Computed values

When barium gold hafnium selenide (BaAu₂HfSe₄) [No. 23] is calculated with PBEsol (remark: doubtful), the static dielectric constant is 15.2. We ran HSE12s on AgLi2AcBi2 [P-3m1] (on the lattice of NaLi2AcBi2) and found that its theoretical lowest direct bandgap is 0.704 eV. When MoPO5 [C2/c] is calculated with MACE-MPA-0 (machine-learned potential) (remark: without LO-TO splitting), the highest Γ-point phonon frequency is 982 cm^-1. We ran r2SCAN+rVV10 on Y5NiSe4 [I4/m] (+2.4% biaxial strain in the (001) plane, other dimensions held) and found that its mean density of states in a window of roughly ±0.2 eV centred on E_F is 0.715 states/eV per atom, its strain energy per atom is 14.67 meV atom⁻¹ and its mean biaxial stress (tension positive) is 3.771 GPa. We ran WC on monoclinic CaGe₂O₅ (remark: doubtful: it includes the strain energy of another functional's geometry) and found that its formation energy per atom is -2.14 eV/atom. We ran SOGGA on Pb3SeTe2 [P-3m1] and found that its atomic volume is 31.2 Å³ per atom. When AlB2N3 [C2/m] (at 1 GPa) is calculated with rev-vdW-DF2, the electron effective mass is 0.62 m_0. We ran r2SCAN on strontium titanium iridium oxide (Sr₂TiIrO₆) [No. 12] and found that its mean density of states in a window of roughly ±0.2 eV centred on E_F is 0.443 states/eV per atom. When C6H2B2Cl2O4 [P-1] (at 2 GPa) is calculated with r2SCAN+D3(BJ), the electron effective mass is 1.54 m_0. When IrNi intermetallic [No. 221] is calculated with r2SCAN, the atomic volume is 12.3 Å³ per atom. When NiCo₄ intermetallic [No. 139] is calculated with r2SCAN, the mean density of states in a window of roughly ±0.2 eV centred on E_F is 0.830 states/eV per atom, the spin polarization P close to the Fermi level is -67.76 % and the highest spin magnetic moment among all atomic sites is 1.939 μB. We ran r2SCAN on niobium diarsenide [No. 205] and found that its formation energy per atom is 0.08 eV/atom.